We ran LAK on r2SCAN geometries on an In atom (bonded to 5 O at 2.10 to 2.21 Å) in non-crystalline In–Ga–Zn oxide with [In]:[Ga]:[Zn] = 4:1:1 (non-defective cell, melt-quench realization 5) (remark: such values missed their lab check, which had only other elements; a learned potential made the glass) and found that its ¹¹⁵In nuclear quadrupole coupling constant (C_Q) is 162 MHz.
When an In atom (bonded to 6 O at 2.16 to 2.32 Å) in amorphous In-Zn-O with In:Zn = 5:1 (non-defective cell, melt-quench realization 5) is calculated with LAK on r2SCAN geometries (remark: such values missed their lab check, which had only other elements; a learned potential made the glass; the sign means little, as η is near 1), the ¹¹⁵In nuclear quadrupole coupling constant (C_Q) is -120 MHz.
When an In atom (bonded to 6 O at 2.13 to 2.29 Å) in amorphous In-Zn-O with In:Zn = 1:5 (non-defective cell, melt-quench realization 5) is calculated with r2SCAN with semicore states (remark: such values missed their lab check, which had only other elements; a learned potential made the glass), the ¹¹⁵In nuclear quadrupole coupling constant (C_Q) is 188 MHz.
We ran HSE06 on r2SCAN geometries on an In atom (with a share of the trapped electrons; neighbours O at 2.13, 2.14, 2.17 and 2.19 Å; nearest metal In at 2.72 Å; 1.77 Å from the defect) at an O vacancy (charge 0; the missing O was bonded to 3 In; nearest metals In at 1.8 Å, In at 2.0 Å, In at 2.5 Å, Zn at 3.4 Å and Ga at 3.5 Å) in non-crystalline In–Ga–Zn oxide with [In]:[Ga]:[Zn] = 2:3:1 (remark: such values missed their lab check, which had only other elements; a learned potential made the glass) and found that its ¹¹⁵In nuclear quadrupole coupling constant (C_Q) is 284 MHz and its asymmetry parameter η of the electric field gradient tensor is 0.20.